DFT results

Formula; Case; Method; Remark; Result
the (-121) twin boundary in monoclinic ZrO2; -; HSE; "not checked against measurements; a lower structure may exist"; W_sep 1.55 J/m^2
rock salt GaN with compensating vacancies on 2.08% of the cation sites and compensating vacancies on 2.08% of the N sites; fully relaxed Ga47N47 supercell; HSE06 on r2SCAN+rVV10 geometries; not checked against measurements; "valence-band-edge shift from the wurtzite phase, referenced to the anions -0.60 eV; E_CBM − E_CBM(wurtzite), aligned at the anions -0.43 eV"
bare (100) face of TiN; "MoCl5 adsorbed on a full inhibitor layer of butyltrihydroxysilane (bound by Si(nBu)(OH)3 → SiC4H11O3* + ½ H2; 5.6 per nm²), less one molecule per cell,, 1.78 nm² surface unit cell"; transition-state theory on rev-vdW-DF2//r2SCAN+rVV10; "not checked against measurements; the adsorbed precursor is ionized, so this holds only at about one per cell; with estimated vibrations"; "kB T² d ln k_des/dT for molecular desorption at 400 °C 1.06 eV; log10 of the molecular desorption rate constant in s⁻¹ at 250 °C 6.6; log10 of the molecular desorption rate constant in s⁻¹ at 400 °C 8.9; log10 of the molecular desorption rate constant in s⁻¹ at 550 °C 10.3"
amorphous In-Ga-Zn oxide (In:Ga:Zn = 4:2:3); "H atom (neighbours In at 1.87 Å (which has 5 O), In at 1.91 Å (5 O); nearest O at 2.65 and 2.77 Å) at interstitial H (charge -1; as H on metal; nearest metals In at 1.9 Å, In at 1.9 Å, Zn at 3.5 Å, Zn at 3.5 Å and In at 3.6 Å)"; HSE06 on r2SCAN geometries; "such values missed their lab check, which had only other elements; a learned potential made the glass; usually not the lowest form at this charge; includes a lasting rearrangement of the glass"; "C_Q (e²qQ/h) of ²H 0.071 MHz; asymmetry parameter of the nuclear quadrupole interaction 0.13"
asymmetric 52.2° grain boundary (3 -4 0)/(2 -11 10) (Σ75) in CsCl-type RhAl; -; GGA-PBEsol; not checked against measurements; grain boundary formation energy 1.66 J/m^2
dissociative ionization of gaseous MoO2Cl2(OH2) into MoOCl2(OH2) + O⁺ + 2 e⁻ by electron impact; -; ωB97M-V//ωB97X-D3(BJ); not checked against measurements; thermodynamic threshold energy at 0 K 19.09 eV
bare (110) face of RuAl; "C atom (bonded to 3 H and Si; one of 6 alike) of intact adsorbed SiMe3(NHSiMe3), adsorbed at an areal density of 1.00/nm²"; PBEsol ΔSCF on r2SCAN+rVV10 geometries; "its lab check passed, but had no case like this; at best metastable, as a reacted form is lower; the hole is probably overscreened in this small cell; a charge-transfer final state, so the main line may lie higher"; BE(C 1s) relative to the Fermi edge with single-line experimental calibration 284.91 eV
a-InGaZnO4 (cooling rate 270 K/ps); "Zn atom (bonded to 3 O; to 4 O without the defect; 3.75 Å from the defect) at an O vacancy (charge 0; the missing O was bonded to 1 In, 1 Ga and 1 Zn; nearest metals Zn at 1.3 Å, Ga at 2.0 Å, In at 2.4 Å, Ga at 3.2 Å and Ga at 3.5 Å)"; r²SCAN; "not checked against measurements; a learned potential made the glass; with the core hole its sign may differ"; "initial-state chemical shift of the Zn 1s binding energy from its mean in the defect-free film 0.36 eV; ΔEB(Zn 1s, initial state) with respect to the same site in the defect-free cell 0.16 eV"
N(CH3)3* → CH3N(CH2)CH3* + H* on Ru(0001); -; harmonic transition-state theory on RPBE//rev-vdW-DF2; -; "log10 of the forward rate constant in s⁻¹ at 200 °C 6.0; log10 of the forward rate constant in s⁻¹ at 300 °C 7.2; log10 of the forward rate constant in s⁻¹ at 400 °C 8.1; log₁₀(k_−1/s⁻¹), reverse step, per site with θ = 1 for each reacting adsorbate, T = 300 °C 5.0; log₁₀ of the surface reaction probability per collision from the gas phase at 300 °C -9.6"
the reaction Ta(CH3)2* + H* → Ta(CH3)* + CH4* on Si-terminated TaSi2(10-12); -; r2SCAN+rVV10//rev-vdW-DF2; this method puts whole depositions too far uphill; energy change of the surface reaction, each species adsorbed on its own -0.20 eV
4H-carborundum; O–O complex (O_C–O_i), 4H polytype, charge +1, spin 1/2, on the hexagonal site of C, about Cs symmetry, nucleus: O with 3 Si at 1.75 to 1.80 Å, part of the defect, 2.75 Å from the atom with the most spin; HSE; this charge is never the stable one; "¹⁷O HFC principal value Aii (lowest in magnitude) -105 MHz; intermediate-magnitude principal value of the ¹⁷O hyperfine tensor -106 MHz; ¹⁷O principal hyperfine coupling constant (largest in magnitude) -126 MHz; core-polarisation term of the isotropic ¹⁷O HFCC 3.36 MHz"
the reaction CH3C(O)O* → CH2C(O)O* + H* on Mo(321); -; optB88-vdW//rev-vdW-DF2; the same calculation in rev-vdW-DF2 missed its lab check; forward barrier Ea,fwd, referenced to the adsorbed reactant 0.94 eV